- Ca2AlTiSi2O9F [P1], at T = 600 K: r2SCAN phonon frequency below which 50% of the heat is carried 124 cm-1, phonon frequency below which 90% of the heat is carried 400 cm-1
- CsTmS2 [R-3m], at T = 300 K: r2SCAN+rVV10 phonon frequency below which 50% of the heat is carried 50 cm-1, phonon frequency below which 90% of the heat is carried 107 cm-1
- Nb4N5 [I4/m], at T = 300 K: r2SCAN phonon frequency below which 50% of the heat is carried 95 cm-1, phonon frequency below which 90% of the heat is carried 197 cm-1
- IrSbP [P21/c], at T = 300 K: r2SCAN phonon frequency below which 50% of the heat is carried 74 cm-1, phonon frequency below which 90% of the heat is carried 128 cm-1
- ZnIn2Se4 [I-4], at 600 K: r2SCAN+rVV10 phonon frequency below which 50% of the heat is carried 34 cm-1, phonon frequency below which 90% of the heat is carried 65 cm-1
- stannite-type Cu2CoSnS4, at T = 300 K: r2SCAN phonon frequency below which 50% of the heat is carried 42 cm-1, phonon frequency below which 90% of the heat is carried 76 cm-1
- Sr3AsP [P21/c], at 300 K: r2SCAN+rVV10 phonon frequency below which 50% of the heat is carried 33 cm-1, phonon frequency below which 90% of the heat is carried 120 cm-1
- Cs2Li2ThTe4 [C2/m], at T = 300 K: r2SCAN+rVV10 phonon frequency below which 50% of the heat is carried 31 cm-1, phonon frequency below which 90% of the heat is carried 73 cm-1
- SrPS4 [P-1], at T = 300 K: r2SCAN+rVV10 phonon frequency below which 50% of the heat is carried 31 cm-1, phonon frequency below which 90% of the heat is carried 128 cm-1
- BaPdTeO6 [P312], at T = 600 K: r2SCAN phonon frequency below which 50% of the heat is carried 73 cm-1, phonon frequency below which 90% of the heat is carried 267 cm-1
- SrMg2Sb2 [P-3m1], at 600 K: r2SCAN+rVV10 phonon frequency below which 50% of the heat is carried 60 cm-1, phonon frequency below which 90% of the heat is carried 95 cm-1
- NaSr3BiO6 [R-3c], at T = 600 K: r2SCAN phonon frequency below which 50% of the heat is carried 51 cm-1, phonon frequency below which 90% of the heat is carried 140 cm-1
- GaSe2 [P-1], at T = 600 K: r2SCAN+rVV10 phonon frequency below which 50% of the heat is carried 42 cm-1, phonon frequency below which 90% of the heat is carried 103 cm-1
- Ce3MgAlS7 [P63], at T = 300 K: r2SCAN phonon frequency below which 50% of the heat is carried 37 cm-1, phonon frequency below which 90% of the heat is carried 122 cm-1
- diopside-type CaMgGe2O6, at T = 600 K: r2SCAN phonon frequency below which 50% of the heat is carried 73 cm-1, phonon frequency below which 90% of the heat is carried 253 cm-1
- RbHoS2 [R-3m], at T = 300 K: r2SCAN+rVV10 phonon frequency below which 50% of the heat is carried 58 cm-1, phonon frequency below which 90% of the heat is carried 106 cm-1